Sc4AlGaN2 (P-6m2)
functional: DFT-r2SCAN
calculated VBM–CBM gap: 0.00 eV

NbIr2Ga (I4/mmm)
functional: DFT-HSE06
calculated VBM–CBM gap: 0.00 eV